First-principles data

formula & space group & case & method & result \\
\hline
ThSnI6 & P-31c & - & r2SCAN+rVV10 & crystallographic density D_x 5.32 g/cm³; signed distance to the hull of all other phases (positive above) 39 meV/atom; cohesive energy (E_coh) 3.35 eV/atom \\
YGe2 & I41/amd & no spin & DFT (r2SCAN) & V/N 21.6 Å³/atom \\
BaBiO3 & Pm-3m & - & hybrid DFT (HSE06) & E_form -1.74 eV/atom \\
LaAcPt2Ge6 & P4mm & - & DFT (r2SCAN) & V/N 20.7 Å³/atom \\
NaNi3BAs & P6/mmm & - & DFT (r2SCAN) & crystallographic density D_x 6.22 g/cm³; signed distance to the hull of all other phases (positive above) 101 meV/atom; cohesive energy (E_coh) 4.28 eV/atom; total DOS at the Fermi energy 0.13 per eV per atom \\
Cs2MnF5 & P4/mmm & - & r2SCAN+U+rVV10 & magnetic moment per atom 0.00 Bohr magnetons per atom \\
K2Ag3Au3Se4 & P-3m1 & - & hybrid DFT (HSE06) & theoretical smallest valence-to-conduction band separation at the same k-point 2.28 eV; crystallographic density D_x 5.81 g/cm³; signed distance to the hull of all other phases (positive above) 4 meV/atom \\
Bi2HgTe4 & P3m1 & - & r2SCAN+rVV10 & theoretical smallest valence-to-conduction band separation at the same k-point 0.12 eV \\
LaO(OH) (lanthanum hydroxide oxide) & P6_3mc & - & r2SCAN+rVV10 & V/N 12.3 Å³/atom \\
Li4Yb3SnBi2 & I4mm & - & r2SCAN+rVV10 & E_form -0.69 eV/atom \\
Ca2Gd & P-3m1 & - & DFT (PBE) & magnetic moment per atom 0.00 Bohr magnetons per atom \\
KAlAs2S5 & C2 & - & r2SCAN+rVV10 & crystallographic density D_x 2.63 g/cm³; signed distance to the hull of all other phases (positive above) 29 meV/atom; cohesive energy (E_coh) 3.66 eV/atom \\